Calculated properties

- In2O3 (P-3m1): GGA-PBE (remark: doubtful: it includes the strain energy of another functional's geometry) energy difference ΔE with respect to the Ia-3 phase 168.4 meV/atom